First-principles data

formula; space group; method; result
MgAg₆Sn; P4/mmm; PBEsol; "shear modulus 26 GPa; Young's modulus 73 GPa"
beta-SrGe(PO₄)₂; -; HSE06; net moment 0.0 μB per atom
CuNb2Te4; Pm; r2SCAN+rVV10; "ratio of the second-greatest to the greatest of the three principal plasma energies 0.61; share of sunlight that a flat surface absorbs 59 %; transmittance of daylight through a film 10 nm thick 38 %; plasmonic quality −ε1/ε2 at 633 nm 0.00; reflectance at 633 nm 36 %; contrast of the reflectance between polarisations at 633 nm 7 points"
Ca₂HgCdS₄; I4̄2m; r2SCAN+rVV10 with independent particles and HSE06's gap, at long wavelengths; "long-wave birefringence by independent particles 0.048; long-wave refractive index by independent particles 2.19"